DFT results

Formula & Space group & System & Method & Result \\
\hline
Hf4C3N & P4/mmm & - & PBEsol & lowest zone-centre optic mode frequency (negative when imaginary) 111.9 cm⁻¹; phonon resistivity ρ$_{ph}$ perpendicular to c at T = 300 K 13.12 micro-ohm cm; phonon contribution to the c-axis resistivity at 300 K 18.06 micro-ohm cm; λ 0.337; electron mean free path at 300 K 12.73 nm \\
SrAlLaIn & P4mm & - & PET-MAD-S 1.6 (machine-learned potential) & lowest zone-centre optic mode frequency (negative when imaginary) 81.18 cm⁻¹ \\
SnGe & P3m1 & - & r2SCAN & lowest zone-centre optic mode frequency (negative when imaginary) 37.06 cm⁻¹ \\
RhNiHg2 & P4/mmm & on the lattice of RhNiZn2 & MACE-MPA-0 (machine-learned potential) & lowest zone-centre optic mode frequency (negative when imaginary) 71.26 cm⁻¹ \\
Sc3Se2S & Immm & +1% uniaxial strain along [001] & SevenNet-0 (machine-learned potential) & lowest zone-centre optic mode frequency (negative when imaginary) 76.24 cm⁻¹ \\
Rb$_2$Ga$_2$SiGe & P$\bar{6}$m2 & +3% biaxial strain in the (0001) plane, other dimensions held & PBEsol & lowest zone-centre optic mode frequency (negative when imaginary) 41.03 cm⁻¹ \\
Pb$_3$Sn$_2$SeTe$_4$ & I4mm & +1.2% uniaxial strain along [100] & PBEsol & lowest zone-centre optic mode frequency (negative when imaginary) -27.26 cm⁻¹ \\
ScZr$_2$N$_2$ & Immm & - & PBEsol & lowest zone-centre optic mode frequency (negative when imaginary) 201.8 cm⁻¹; λ 0.510; electron mean free path at 300 K 4.910 nm \\
Sr$_3$Ca$_3$SnS$_8$ & R$\bar{3}$m & - & PET-OMAD-S (machine-learned potential) & lowest zone-centre optic mode frequency (negative when imaginary) 71.25 cm⁻¹ \\
Lu$_2$S$_2$Se & Immm & - & r2SCAN & lowest zone-centre optic mode frequency (negative when imaginary) 64.04 cm⁻¹ \\
InGa$_3$Al$_2$P$_6$ & Pmm2 & - & GFN1-xTB (tight binding) & lowest zone-centre optic mode frequency (negative when imaginary) 57.93 cm⁻¹ \\
Zn$_2$Sb$_2$O$_7$ & C2/c & - & r2SCAN & lowest zone-centre optic mode frequency (negative when imaginary) 39.58 cm⁻¹; mean electronic dielectric constant ε$_∞$ 3.607; static refractive index n(0) averaged over directions 1.899 \\